Simulation summary

According to DFT-r2SCAN, a N<sub>As</sub>-Va<sub>As</sub> pair in zinc-blende GaAs (space group F-43m, no. 216) (charge state +1) has a Bader charge of one Ga atom 3.5 Å from the defect center of 0.59 e, a Bader charge of one Ga atom 3.9 Å from the defect center of 0.44 e, a Bader charge of one Ga atom 4.0 Å from the defect center of 0.83 e, a Bader charge of one As atom 4.4 Å from the defect center of -0.67 e, a 2-atom average of the As net atomic charge (Bader) at 5.1 Å from the defect center of -0.65 e and a 3-atom average of the As net atomic charge (Bader) at 5.2 Å from the defect center of -0.68 e. At the rev-vdW-DF2//r2SCAN+rVV10 level, the reaction Hf(MeCp)2Me(OMe) → Hf(MeCp)2Me* + OMe* (Hf(MeCp)2Me(OMe) = methoxo(methyl)bis(methylcyclopentadienyl)hafnium) on clean TiN (100) facet (1.16 nm² supercell) (remark: r2SCAN+rVV10 missed its lab check on barriers) shows an E<sub>a</sub> from the adsorbed state of 0.98 eV and an apparent activation energy relative to the separated reactants of -0.07 eV. According to RPBE on rescaled r2SCAN geometries, a freestanding [111]-oriented nanowire, 0.75 nm in diameter, of PtAl (space group P2<sub>1</sub>3, no. 198) (26 atoms per unit cell, composition Al<sub>13</sub>Pt<sub>13</sub>) (remark: partly reconstructed from the ideal cut) has a DOS at E<sub>F</sub> of 0.409 states/(eV atom). At the RPBE//rev-vdW-DF2 level, the Si-terminated ZrSi<sub>2</sub>(021) surface with an adsorbed layer of atomic nitrogen (lattice constants c < a < b) (surface cell area 0.92 nm²) (remark: not checked against measurements) shows an integral formation energy per adsorbate at 1.1 nm⁻², referred to gaseous N<sub>2</sub> of -0.73 eV and an integral formation energy per adsorbate at 4.4 nm⁻², referred to gaseous N<sub>2</sub> of -0.62 eV. According to CCSD(T)//ωB97X-D3(BJ), the formation of the SiBr<sub>2</sub>I⁺/H⁻ ion pair in electron collisions with free SiHBr<sub>2</sub>I molecules (remark: not checked against measurements) has a thermochemical threshold E<sub>th</sub>(0 K) of 10.40 eV. At the HSE06 on r2SCAN geometries level, InP (F-43m) with S on 3.7% of the P sites (7.3×10²⁰ cm⁻³) (periodic array of neutral dopants, at the undoped r2SCAN+rVV10 lattice, no spin-orbit coupling) (remark: this method missed its lab check; the Fermi level is uncertain; the sampled k-points may miss some valleys) shows an E<sub>F</sub> − E<sub>VBM</sub> of 2.386 eV and a shift of the absorption edge to higher energy of 1.092 eV. At the DFT-r2SCAN level, a K<sub>i</sub> center in zinc-blende SiC (remark: the spin is unsure; a lower state may be missing) shows an unpaired-spin count for q = +1 of 2, an unpaired-spin count for q = 0 of 1, a μ_K in the PAW sphere at defect charge state q = +1 of 0.21 μB and a μ_K in the PAW sphere at defect charge state q = 0 of 0.19 μB. According to transition-state theory on r2SCAN+rVV10, the reaction O-H* + PH2(tBu) → O-PH(tBu)* + H2 (PH2(tBu) = (tert-butyl)phosphine) on methylated amorphous SiO2 (a model of SiOCH), with 2.8 Si-CH3 and 1.4 OH per nm² (1.45 nm² cell, gas at 10 Pa) (remark: this method missed its lab check on sticking probabilities; one patch of a glass that a learned potential made; the slab may have a lower form; with estimated vibrations) has an E<sub>a</sub>(from adsorbed state, 250 °C) in the Arrhenius rate law of 2.81 eV, a log10 of the prefactor of the reaction from the adsorbed state in s⁻¹ at 250 °C of 11.2, a log10 of the forward rate constant from the adsorbed state (s⁻¹) at 250 °C of -15.9, a log10 of the back-reaction rate constant in s⁻¹ at 250 °C of -10.2 and a log10 of the reaction probability at 250 °C of -27.3.